Calculated properties

compound & space group & case & theory & remark & result & experiment \\
\hline
ordered Mo$_{0.5}$W$_{0.5}$S$_{0.5}$Se$_{1.5}$ & P3m1 & neutral $\mathrm{Vac_{W}}$, periodic cell with 24 atoms & DFT (LDA) & doubtful & total spin magnetic moment of the cell 0.017 μ_B & - \\
α-cristobalite SiO2 & P41212 & (100) surface, 10.2 Å film & DFT-PBE & - & surface energy σ 1.92 J m⁻² & SiO2 (amorphous): mean surface energy = 0.259 J/m² (296 K, heat of solution) \\
NbP & I41md & Ta substituting for Nb, 1 in 18 & DFT (LDA) & doubtful: it includes the strain energy of another functional's geometry & ΔE$_{sub}$ 0.11 eV & - \\
LuScSiGeO7 & P1 & - & DFT-PBEsol & doubtful & directionally averaged hole effective mass (harmonic mean) 2.706 m0 & - \\
NaCl-type lanthanum arsenide & - & (110) face, 11.0 Å slab & DFT-PBE & - & theoretical VBM–CBM gap 0.00 eV & - \\
BaSrPb2O6 & Imm2 & - & SevenNet-0 (machine-learned potential) & - & enthalpy of formation -1.75 eV/atom & - \\
Ga$_{3}$B$_{4}$As$_{7}$ & Cm & - & DFT-PBEsol & - & lattice parameter a 6.296 Å; cell length b 3.635 Å; c-axis length 21.27 Å & - \\
InBP$_{2}$ & R3m & neutral $\mathrm{Vac_{In}}$, periodic cell with 28 atoms & DFT-PBEsol & - & DOS within ~0.4 eV of E$_{F}$ 0.174 states/eV per atom & - \\
HfVS$_{4}$ & P2/c & - & PBE+D3(BJ) & - & DOS within ~0.4 eV of E$_{F}$ 0.460 states/eV per atom; degree of spin polarisation around E$_{F}$ 70.09 %; max. atomic spin moment m$_{s}$ 1.010 μ_B & - \\
CoAl$_{2}$ & P$\bar{3}$m1 & (11$\bar{2}$0) face, 5.5 Å slab & DFT-PBEsol & - & DOS within ~0.2 eV of E$_{F}$ 0.893 states/eV per atom; degree of spin polarisation around E$_{F}$ -29.52 %; max. atomic spin moment m$_{s}$ 1.043 μ_B & - \\
ScInAlGaO$_{6}$ & R3 & - & MACE-MPA-0 (machine-learned potential) & - & C$_{44}$ 74.73 GPa; maximum zone-centre vibrational frequency of the computational cell 640.2 cm^-1; ΔE$_{mix}$ vs. R3 In$_{2}$AlGaO$_{6}$ and R3 Sc$_{2}$AlGaO$_{6}$ 8.933 meV/atom; ν (Hill average) 0.290; longitudinal acoustic velocity (polycrystalline average) 7.115 km s⁻¹; shear sound speed (polycrystalline) 3.868 km s⁻¹ & - \\
hcp rhenium & - & neutral $\mathrm{O_{i}}$, 36-atom cell, chemical potentials of the pure elements & MACE-MPA-0 (machine-learned potential) & - & E$_{form}$ 1.57 eV & - \\